Hf2FeIn (P4/mmm, no. 123), (110) surface plane, 6.4 Å thick film by mBEEF (remark: doubtful) -> density of states within about 0.2 eV of the Fermi level 0.960 states/eV per atom
Au4ZnGe (Fddd), (010) surface, 6.7 Å film by DFT-HSE06 -> density of states within about 0.2 eV of the Fermi level 0.353 states/eV per atom
AuBi2Te (R-3m) by DFT-r2SCAN -> density of states within about 0.2 eV of the Fermi level 0.540 states/eV per atom, mean Fermi velocity 10.59 10⁵ m/s
Sc2Ir3Zn (P-3m1, no. 164), (10-10) surface plane, 11.5 Å thick film by BLYP -> density of states within about 0.2 eV of the Fermi level 0.528 states/eV per atom